At the r2SCAN+rVV10 level, a surface N atom (bonded to 2 Si, and to C of the adsorbate; 2.5 Å below the adsorbate-free surface's top heavy atom) beside reacted C2H4 (inserted into a surface Si-N bond) on amorphous Si$_3$N$_4$ surface with 4.3 NH$_2$ and 4.3 NH groups per nm² (θ = 0.86 nm⁻²) (remark: one small patch, and a learned potential made the glass; the surface is metastable, as it has a lower form; other products may be lower) shows a shortest bond length N-Si of 1.72 Å, a longest bond length N-Si of 1.75 Å and a bond length N-C (to the adsorbate) of 1.49 Å.